Calculated properties

amorphous InGaZnO4, In atom (bonded to 5 O; to 6 O without the defect; 1.93 Å from the defect) at an O vacancy (charge 0; the missing O was bonded to 1 In, 1 Ga and 1 Zn; nearest metals Zn at 1.6 Å, Ga at 1.9 Å, In at 1.9 Å, Ga at 2.6 Å and Ga at 3.0 Å); LAK on r2SCAN geometries (remark: such values missed their lab check, which had only other elements; a learned potential made the glass); ¹¹⁵In nuclear quadrupole coupling constant (C_Q) 253 MHz
amorphous InGaZnO_x (In/Ga/Zn molar ratio 2/1/1), In atom (bonded to 6 O at 2.19 to 2.27 Å), defect-free, quenched sample 3; r²SCAN (remark: such values missed their lab check, which had only other elements; a learned potential made the glass); ¹¹⁵In nuclear quadrupole coupling constant (C_Q) -109 MHz; EFG asymmetry parameter η 0.52
non-crystalline In-Zn oxide of metal composition In:Zn = 2:1, In atom (bonded to 6 O at 2.07 to 2.34 Å), defect-free, quenched sample 1; HSE06 on r2SCAN geometries (remark: such values missed their lab check, which had only other elements; a learned potential made the glass; the sign means little, as η is near 1); ¹¹⁵In nuclear quadrupole coupling constant (C_Q) -253 MHz
amorphous InGaZnO_x (In/Ga/Zn molar ratio 5/1/3), In atom (bonded to 5 O at 2.06 to 2.31 Å), defect-free, quenched sample 3; LAK on r2SCAN geometries (remark: such values missed their lab check, which had only other elements; a learned potential made the glass); ¹¹⁵In nuclear quadrupole coupling constant (C_Q) 327 MHz
non-crystalline In-Ga oxide of metal composition In:Ga = 3:1, In atom (bonded to 6 O; 3.40 Å from the defect) at interstitial H (charge -1; as H on metal; nearest metals In at 1.7 Å, Ga at 2.3 Å, In at 3.0 Å, Ga at 3.2 Å and Ga at 3.2 Å); r²SCAN (remark: such values missed their lab check, which had only other elements; a learned potential made the glass; the structure isn't a minimum in HSE06; usually not the lowest form at this charge; includes a lasting rearrangement of the glass); ¹¹⁵In nuclear quadrupole coupling constant (C_Q) 148 MHz; EFG asymmetry parameter η 0.83
amorphous In-Zn oxide (In:Zn = 1:1), In atom (bonded to 5 O; 3.88 Å from the defect) at interstitial H (charge -1; as H on metal; nearest metals Zn at 1.7 Å, Zn at 1.8 Å, In at 2.2 Å, Zn at 3.3 Å and Zn at 3.3 Å); LAK on r2SCAN geometries (remark: such values missed their lab check, which had only other elements; a learned potential made the glass; usually not the lowest form at this charge; includes a lasting rearrangement of the glass; the sign means little, as η is near 1); ¹¹⁵In nuclear quadrupole coupling constant (C_Q) -101 MHz
non-crystalline In-Zn oxide of metal composition In:Zn = 1:3, In atom (bonded to 6 O; to 4 O without the defect; 3.99 Å from the defect) at interstitial H (charge -1; as H on metal; nearest metals Zn at 1.7 Å, Zn at 1.7 Å, Zn at 2.6 Å, Zn at 2.6 Å and Zn at 2.7 Å); r²SCAN (remark: such values missed their lab check, which had only other elements; a learned potential made the glass; usually not the lowest form at this charge; the sign means little, as η is near 1); ¹¹⁵In nuclear quadrupole coupling constant (C_Q) -182 MHz; EFG asymmetry parameter η 0.90
amorphous In-Ga-Zn oxide (In:Ga:Zn = 10:1:1), In atom (bonded to 6 O; 3.96 Å from the defect) at interstitial H (charge +1; as a hydroxyl; nearest metals Zn at 2.2 Å, In at 2.6 Å, In at 2.7 Å, In at 2.8 Å and In at 2.9 Å); r²SCAN (remark: such values missed their lab check, which had only other elements; a learned potential made the glass); ¹¹⁵In nuclear quadrupole coupling constant (C_Q) 80 MHz; EFG asymmetry parameter η 0.54
amorphous InGaZnO_x (In/Ga/Zn molar ratio 4/2/3), In atom (bonded to 5 O; 3.93 Å from the defect) at an O vacancy holding one H (charge -1; as H on metal; the missing O was bonded to 1 In, 1 Ga and 2 Zn; nearest metals Ga at 1.7 Å, Zn at 2.1 Å, In at 2.5 Å, Zn at 2.9 Å and Zn at 3.5 Å); LAK on r2SCAN geometries (remark: such values missed their lab check, which had only other elements; a learned potential made the glass; it may ionize in a larger cell; metals trap two of the electrons, and in HSE06 such forms are almost never as stable as charge +1); ¹¹⁵In nuclear quadrupole coupling constant (C_Q) 254 MHz
amorphous InGaZnO_x (In/Ga/Zn molar ratio 2/3/1), In atom (bonded to 5 O at 2.09 to 2.36 Å), defect-free, quenched sample 1; r²SCAN (remark: such values missed their lab check, which had only other elements; a learned potential made the glass); ¹¹⁵In nuclear quadrupole coupling constant (C_Q) 155 MHz; EFG asymmetry parameter η 0.61
amorphous In-Ga-Zn oxide (In:Ga:Zn = 3:1:2), In atom (bonded to 5 O; 3.83 Å from the defect) at an O vacancy (charge 0; the missing O was bonded to 3 In and 1 Zn; nearest metals Zn at 1.5 Å, In at 2.0 Å, In at 2.4 Å, In at 2.7 Å and In at 3.4 Å); LAK on r2SCAN geometries (remark: such values missed their lab check, which had only other elements; a learned potential made the glass; includes a lasting rearrangement of the glass); ¹¹⁵In nuclear quadrupole coupling constant (C_Q) -172 MHz
amorphous In-Ga-Zn oxide (In:Ga:Zn = 1:1:4), In atom (bonded to 6 O; 3.52 Å from the defect) at an O vacancy holding one H (charge +1; as H on metal; the missing O was bonded to 1 In, 1 Ga and 1 Zn; nearest metals In at 1.8 Å, Zn at 2.5 Å, Ga at 2.6 Å, In at 3.2 Å and Zn at 3.4 Å); r²SCAN (remark: such values missed their lab check, which had only other elements; a learned potential made the glass); ¹¹⁵In nuclear quadrupole coupling constant (C_Q) -207 MHz; EFG asymmetry parameter η 0.66
amorphous InGaZnO_x (In/Ga/Zn molar ratio 4/1/1), In atom (bonded to 6 O; 3.76 Å from the defect) at an O vacancy holding two H (charge 0; as two H on metals; the missing O was bonded to 3 In and 1 Ga; nearest metals In at 2.2 Å, In at 2.2 Å, In at 2.2 Å, Ga at 2.3 Å and In at 3.1 Å); HSE06 on r2SCAN geometries (remark: such values missed their lab check, which had only other elements; a learned potential made the glass); ¹¹⁵In nuclear quadrupole coupling constant (C_Q) 214 MHz
non-crystalline In-Zn oxide of metal composition In:Zn = 1:2, In atom (bonded to 6 O; to 5 O without the defect; 2.41 Å from the defect) at interstitial H (charge +1; as a hydroxyl; nearest metals Zn at 2.3 Å, Zn at 2.4 Å, In at 2.4 Å, Zn at 2.4 Å and In at 2.8 Å); HSE06 on r2SCAN geometries (remark: such values missed their lab check, which had only other elements; a learned potential made the glass); ¹¹⁵In nuclear quadrupole coupling constant (C_Q) 182 MHz
amorphous InGaZnO_x (In/Ga/Zn molar ratio 1/1/2), In atom (bonded to 5 O at 2.05 to 2.26 Å), defect-free, quenched sample 2; LAK on r2SCAN geometries (remark: such values missed their lab check, which had only other elements; a learned potential made the glass); ¹¹⁵In nuclear quadrupole coupling constant (C_Q) 120 MHz
glassy In2O3, In atom (bonded to 6 O; 2.81 Å from the defect) at an O vacancy (charge +2; the missing O was bonded to 4 In; nearest metals In at 1.9 Å, In at 2.3 Å, In at 2.6 Å, In at 2.8 Å and In at 3.0 Å); r²SCAN (remark: such values missed their lab check, which had only other elements; a learned potential made the glass); ¹¹⁵In nuclear quadrupole coupling constant (C_Q) -195 MHz; EFG asymmetry parameter η 0.69
amorphous In-Ga oxide (In:Ga = 2:1), In atom (with a share of the trapped electrons; neighbours O at 2.17, 2.18 and 2.19 Å; nearest metal In at 2.90 Å; 3.46 Å from the defect) at interstitial H (charge -1; as a hydroxyl; nearest metals Ga at 2.4 Å, In at 2.6 Å, In at 2.6 Å, Ga at 2.8 Å and In at 2.9 Å); r²SCAN (remark: such values missed their lab check, which had only other elements; a learned potential made the glass; metals trap two of the electrons, and in HSE06 such forms are almost never as stable as charge +1); ¹¹⁵In nuclear quadrupole coupling constant (C_Q) -331 MHz; EFG asymmetry parameter η 0.44
non-crystalline In-Ga oxide of metal composition In:Ga = 1:5, In atom (with a share of the trapped electrons; neighbours O at 2.13, 2.14, 2.15, 2.24 and 2.49 Å; nearest metal Ga at 2.92 Å; 2.0 Å from the defect) at an O vacancy (charge 0; the missing O was bonded to 2 In and 2 Ga; nearest metals In at 2.0 Å, In at 2.0 Å, Ga at 2.1 Å, Ga at 2.5 Å and Ga at 3.1 Å); LAK on r2SCAN geometries (remark: such values missed their lab check, which had only other elements; a learned potential made the glass); ¹¹⁵In nuclear quadrupole coupling constant (C_Q) 228 MHz; EFG asymmetry parameter η 0.33
non-crystalline In-Ga oxide of metal composition In:Ga = 1:1, In atom (bonded to 7 O; to 6 O without the defect; 3.15 Å from the defect) at an O vacancy holding one H (charge +1; as H on metal; the missing O was bonded to 2 In and 2 Ga; nearest metals In at 2.2 Å, Ga at 2.4 Å, Ga at 2.4 Å, In at 2.8 Å and Ga at 3.4 Å); HSE06 on r2SCAN geometries (remark: such values missed their lab check, which had only other elements; a learned potential made the glass); ¹¹⁵In nuclear quadrupole coupling constant (C_Q) -241 MHz
non-crystalline In-Ga oxide of metal composition In:Ga = 1:2, In atom (bonded to 5 O; 2.01 Å from the defect) at an O vacancy (charge +2; the missing O was bonded to 4 In; nearest metals In at 2.0 Å, In at 2.2 Å, In at 2.5 Å, Ga at 3.2 Å and In at 3.5 Å); HSE06 on r2SCAN geometries (remark: such values missed their lab check, which had only other elements; a learned potential made the glass; includes a lasting rearrangement of the glass); ¹¹⁵In nuclear quadrupole coupling constant (C_Q) -185 MHz
amorphous InGaZnO_x (In/Ga/Zn molar ratio 3/1/1), In atom (bonded to 5 O at 2.05 to 2.29 Å), defect-free, quenched sample 1; r²SCAN (remark: such values missed their lab check, which had only other elements; a learned potential made the glass); ¹¹⁵In nuclear quadrupole coupling constant (C_Q) 153 MHz; EFG asymmetry parameter η 0.29
non-crystalline In-Zn oxide of metal composition In:Zn = 5:1, In atom (bonded to 5 O; 3.73 Å from the defect) at an O vacancy holding one H (charge +1; as H on metal; the missing O was bonded to 1 In and 2 Zn; nearest metals In at 1.8 Å, Zn at 2.1 Å, Zn at 2.7 Å, In at 3.6 Å and In at 3.6 Å); HSE06 on r2SCAN geometries (remark: such values missed their lab check, which had only other elements; a learned potential made the glass); ¹¹⁵In nuclear quadrupole coupling constant (C_Q) 241 MHz